Calculated properties

formula, symmetry, case, functional, remark, smallest-magnitude principal value of the ⁸⁷Sr hyperfine tensor [MHz], ⁸⁷Sr principal hyperfine coupling constant of intermediate magnitude [MHz], ⁸⁷Sr principal hyperfine coupling constant of largest magnitude [MHz]
wurtzite AlN, P63mc, "Sr on Al's site, charge +2, spin 3/2, about Cs symmetry, nucleus: Sr with 5 N at 2.26 to 2.93 Å, part of the defect, 2.3 Å from the atom with the most spin", HSE06, "the ground state is unsure; rough, as it's sensitive to the k-mesh; the isotropic part lacks core polarization", -31.2, -38.7, -41.6
monoclinic HfO2, P21/c, "Sr on Hf's site, charge -1, spin 1/2, about C1 symmetry, nucleus: Sr with 7 O at 2.28 to 2.48 Å, part of the defect, 2.38 Å from the atom with the most spin", HSE06, this charge is never the stable one; the isotropic part lacks core polarization, -11.4, -11.4, -28.0
tetragonal TiSrO3, -, "complex of the oxygen vacancy and magnesium replacing titanium (V(O)–Mg(Ti)), charge +1, spin 1/2, on the O site with 4 Sr and 2 Ti at a mean 2.49 Å, about C1 symmetry, nucleus: Sr with 12 O at 2.63 to 2.93 Å, 2.89 Å from the atom with the most spin", HSE06, this charge is never the stable one; some of the distortion may be the host's own; the isotropic part lacks core polarization, 2.90, 3.09, 3.66